Computed values

At the RPBE ΔSCF on r2SCAN+rVV10 geometries level, a surface Ta atom (bonded to 5 N, and to N of the adsorbate; 0.3 Å below the adsorbate-free surface's top heavy atom) beside intact adsorbed NO on clean, distorted cubic TaN(100) surface (surface concentration Γ = 0.65 nm⁻²) (remark: its lab check passed, but had no case like this; the thin slab distorts; the surface is metastable, as it has a lower form; the slab is probably too thin, so it may be 0.4 eV off; a bond of the surface opens) shows a Ta 4f7/2 binding energy shift relative to the substrate peak of 0.05 eV.